1. monoclinic In$_{3}$Ga$_{4}$P$_{6}$As (Cm), neutral vacant In site (Va$_{In}$) (site 2 of 3), supercell of 28 atoms: r²SCAN+D3(BJ) calculated largest energy gap near the Fermi level 1.213 eV, calculated E$_{gap}$ (HOMO-LUMO) 0.000 eV